compound; symmetry; functional; result
LaAgAs; P6₃/mmc, no. 194; r²SCAN; "interband ε2 (3 eV) 12; interband ε2 (5 eV) 9.6"
Ti2IBrCl2; Pmn21; r²SCAN+U+rVV10 shifted to the HSE06 gap; "refractive index at 589 nm (along a) 2.08; refractive index at 589 nm (along b) 2.09; refractive index at 589 nm (along c) 1.95"
W₂Mn₃Si; R3̄m, no. 166; r²SCAN; resistivity times mean free path along worst axis 27.7 ×10⁻¹⁶ Ω m²
Sb₂SeS₂; R3̄m, no. 166; r²SCAN+rVV10; band centre from the valence band top (filled shells, S 3p) -3.08 eV
Ba₂CaPt₄Sb₃; P4̄m2, no. 115; r²SCAN+rVV10; "plasma frequency 3.48 eV; rms Fermi velocity 5.05 ×10⁵ m/s; resistivity times mean free path 22.1 ×10⁻¹⁶ Ω m²; lowest plasma frequency 2.88 eV; highest plasma frequency 3.74 eV; resistivity times mean free path along best axis 17.4 ×10⁻¹⁶ Ω m²"
LaCe₃Th₂P₆; C2/m, no. 12; r²SCAN+rVV10; calculated band gap 0.00 eV
Cs₃ScU₂Te₆; C2/m, no. 12; r²SCAN+rVV10; "electrons per atom (filled shells, Cs 5p) 6.0; band centre from the valence band top (filled shells, Cs 5p) -9.89 eV; electrons per atom (filled shells, Sc 3d) 1.6; band centre from the valence band top (filled shells, Sc 3d) -2.82 eV; electrons per atom (filled shells, U 6d) 2.0; electrons per atom (filled shells, U 5f) 3.2"
CaPdZn₂Ge; Imm2, no. 44; r²SCAN; "elastic constant (C11) 115 GPa; elastic constant (C12) 42.8 GPa; elastic constant (C13) 71.0 GPa; elastic constant (C22) 105 GPa; elastic constant (C23) 79.2 GPa; elastic constant (C33) 115 GPa"